Computed values

wurtzite CdSe, space group P6₃mc (No. 186), doped with In at 2.78% of the Cd sites (4.9×10^20 cm^-3), periodic neutral dopants, pristine r2SCAN+rVV10 cell
functional: r²SCAN
remark: not checked against measurements
change from spin-orbit coupling in the Fermi level's depth in the band (undoped host with as many electrons in rigid bands): 0.002 eV

wurtzite CdSe, space group P6₃mc (No. 186), doped with Br at 1.39% of the Se sites (2.4×10^20 cm^-3), periodic neutral dopants, pristine r2SCAN+rVV10 cell
functional: r²SCAN
remark: not checked against measurements
change from spin-orbit coupling in the Fermi level's depth in the band (undoped host with as many electrons in rigid bands): 0.003 eV

α-Ga2O3 (R-3c) with H/(H+O) = 2.08% (1.3×10²¹ cm⁻³), periodic arrangement of neutral dopant atoms, cell size and shape as in the undoped r2SCAN bulk
functional: r²SCAN
remark: not checked against measurements
change from spin-orbit coupling in the Fermi level's depth in the band (undoped host with as many electrons in rigid bands): 0.000 eV

Zn2SnO4 (P4122) doped with Zr on 3.12% of the Zn sites (7.7×10²⁰ cm⁻³), supercell with periodic neutral dopants, first shell 6 O, lattice vectors of the undoped host (r2SCAN), local symmetry 2
functional: r²SCAN
remark: not checked against measurements; another form is close in energy, and other methods may prefer it
change from spin-orbit coupling in the Fermi level's depth in the band (undoped host with as many electrons in rigid bands): 0.000 eV